Simulation summary

Task: estimate the transition-state theory on optB88-vdW//r2SCAN+rVV10 result for (2,4-dimethylpentadienyl)(ethylcyclopentadienyl)ruthenium adsorbed on a full inhibitor layer of aniline (bound by aniline → C6H6N* + ½ H2; 4.5 per nm²), less one molecule per cell, on TiN (100), bare (cell footprint 1.78 nm²) (remark: not checked against measurements; its electronic state is in doubt; with estimated vibrations).
Answer: Arrhenius activation energy of molecular desorption (250 °C) 0.84 eV, log10 of the rate constant of molecular desorption in s⁻¹ (150 °C) 8.9, log10 of the rate constant of molecular desorption in s⁻¹ (250 °C) 10.8 and log10 of the rate constant of molecular desorption in s⁻¹ (350 °C) 12.1

Q: What does rev-vdW-DF2//r2SCAN+rVV10 give for pyridine adsorbed on hydroxylated wurtzite ZnO(0001), with 5.6 bridging OH per nm² (molecularly adsorbed at 0.92 per nm²) (remark: not checked against measurements; the slab has an unscreened polarization field; a bond of the surface opens)?
A: The adsorption energy (negative if bound) is -0.72 eV.

Q: What does CCSD(T)//PBE0-D3(BJ) give for the gas-phase reaction GaCl2Br → GaCl2 + Br (remark: not checked against measurements)?
A: The bond dissociation enthalpy at 298 K is 350.2 kJ/mol.

Task: estimate the LC-ωPBE-D3(BJ)/SMD//B3LYP-D4 result for Ti-N bond breaking by aqueous H2SO4 etchant on surface-oxidized Ti nitride (surface cluster model Ti(OH)3-NHTi(OH)3) (microsolvated by 3 additional waters, etchant at 1 mol L⁻¹ with its components already associated, alternative to the lowest-energy path found, new group first adds to the metal) (remark: this method missed its lab check; the metal has fewer neighbors than in many solids, so may react far more easily than its film; the metal may hold too few waters; ωB97M-V's barriers on metals are below measured ones; forms with a further bridge, which can be much lower, were left out).
Answer: Gibbs energy barrier at 25 °C (largest rise from the reactants or any minimum reached first) 51.7 kJ/mol

Q: What does PBEsol ΔSCF on r2SCAN geometries give for a vacancy of N next to interstitial H in wurtzite AlN (P63mc) (charge +2, atom: N with 5 Al at 1.92 to 2.32 Å, 4.8 Å from the defect) (remark: such values missed their lab check; the H fills the vacancy)?
A: The core-level N 1s binding-energy shift (relative to the perfect crystal) is 1.27 eV.

Q: What does ωB97M-V/SMD//B3LYP-D4 give for the aqueous cleavage of the Hf-O bond of Hf(OH)3-OTi(OH)3 (a cluster model of doped or mixed HfO2) by OH⁻ (3 further explicit waters, etchant at 1 mol/L, hydrolysis) (remark: this method missed its lab check; includes the metal's uptake of water; the metal may hold too few waters; forms with a further bridge, which can be much lower, were left out)?
A: The Gibbs energy of the reactant complex relative to the separated reactants (25 °C) is -95.6 kJ/mol, the Gibbs energy of the transition state relative to the separated reactants (Hf-O breaks, 25 °C) is -26.1 kJ/mol and the Gibbs energy of the product complex relative to the separated reactants (25 °C) is -62.6 kJ/mol.

Task: estimate the HSE06 on r2SCAN geometries result for an O atom (bonded to 2 Ga and 2 Zn; 2.56 Å from the defect) at interstitial H (charge -1; as H on metal; nearest metals Zn at 1.7 Å, Zn at 1.7 Å, Ga at 2.6 Å, Zn at 2.7 Å and Ga at 3.0 Å) in non-crystalline In–Ga–Zn oxide with [In]:[Ga]:[Zn] = 1:3:6 (remark: such values missed their lab check; a learned potential made the glass; usually not the lowest form at this charge).
Answer: quadrupole coupling C_Q of ¹⁷O -2.63 MHz

Q: What does ωB97M-V/C-PCM//B3LYP-D4 give for the aqueous cleavage of the Si-O bond of Si(CH3)3-OSi(OH)3 (a cluster model of a silylated oxide or low-k film) by H2O2 (keeping its O-O bond) (3 extra explicit H2O, [etchant] = 1 M, associative pathway) (remark: this method missed its lab check)?
A: The Gibbs energy barrier at 25 °C (largest rise from the reactants or any minimum reached first) is 153.7 kJ/mol and the log10 of the Eyring rate per bond in s⁻¹ (25 °C, 1 mol/L of etchant) is -14.1.

Q: What does PBEsol give for P21/c ZrO2 with 3.12% of the cations replaced by Ba and 6.25% by Nb (fully relaxed, single Zr29Nb2BaO64 SQS)?
A: The mean static permittivity (at fixed strain) is 22.5, the lowest principal static permittivity (at fixed strain) is 17.8, the middle principal static permittivity (at fixed strain) is 23.8 and the highest principal static permittivity (at fixed strain) is 25.7.

Q: What does LDA give for AlN (wurtzite), Mg content 4.17% and V content 2.08% of cation sites (0 GPa, one Al45Mg2VN48 quasirandom supercell, spatially uniform +P to −P switching through P6_3/mmc) (remark: not checked against measurements)?
A: The switching barrier is 162.7 meV per formula unit, the energy of the reversed state relative to the start, with the dopants left in place is 0.8 meV per formula unit and the spontaneous polarization (half the charge switched along c) is 134.4 μC/cm².

Task: estimate the RPBE//rev-vdW-DF2 result for CH3OH adsorbed on Al/Rh-terminated RhAl(110) (remark: the same calculation in rev-vdW-DF2 missed its lab check).
Answer: adsorption energy (negative if bound) -0.17 eV and formation energy (against CH4(g), H2O(g) and H2(g)) 1.12 eV

Task: estimate the ωB97M-V//PBE0-D3(BJ) result for gaseous CrF4.
Answer: ground-state spin multiplicity 3